Compound	Space group	Method	Result
Rb2AgBrF8	Immm, orthorhombic	DFT-r2SCAN	calculated Eg 1.5 eV
Sc2FeIr5B2	P4/mbm	DFT-r2SCAN	elastic modulus c11 390 GPa; elastic modulus c12 164 GPa; elastic modulus c13 199 GPa; elastic modulus c33 353 GPa; elastic modulus c44 137 GPa; elastic modulus c66 134 GPa
Au3As	Pmmn, orthorhombic	DFT-r2SCAN	volume per atom 20 Å³/atom
K7O2I2Br	I4/mmm, tetragonal	DFT-HSE06	calculated Eg 2.4 eV